DFT results

antifluorite dipotassium oxide in Fm-3m, neutral vacancy on the K sublattice (V_{K}), 48-atom cell, K-rich growth conditions | r2SCAN | ΔEf 1.9 eV
In5AlSb6 in Pmm2, neutral vacancy on the In sublattice (V_{In}) (site 2 of 3), 24-atom cell, chemical potentials of the pure elements | r²SCAN+rVV10 (remark: doubtful: it includes the strain energy of another functional's geometry) | ΔEf 2.7 eV
rutile nickel(II) fluoride, neutral vacancy on the Ni sublattice (V_{Ni}), 24-atom cell, Ni-rich growth conditions | PBEsol (remark: doubtful) | ΔEf 2.4 eV
Hf5S9Se in P3m1, neutral S vacancy (site 8 of 9), 45-atom cell, from the pure elements | MACE-MPA-0+D3(BJ) (machine-learned potential) | ΔEf 3.7 eV
cadmium sulphide in R3m, neutral vacancy on the S sublattice (V_{S}), biaxially strained by -0.75% in the (111) plane, supercell of 32 atoms, cadmium-rich | r2SCAN | ΔEf 1.2 eV
Ir3Al in Pm-3m, neutral vacancy on the Al sublattice (V_{Al}), 32-atom cell, Ir-rich growth conditions | TPSS (remark: doubtful: it includes the strain energy of another functional's geometry) | ΔEf 2.6 eV
Ge3Si5 in C2/c, neutral vacancy on the Ge sublattice (V_{Ge}) (next to 1 Ge and 3 Si), 32-atom cell, Si-rich growth conditions | PET-OMat-S (machine-learned potential) | ΔEf 3.4 eV
zinc-blende ZnS, neutral Cu interstitial defect (Cu_{i}), 32-atom cell, Zn-rich growth conditions | PBE | ΔEf 2.9 eV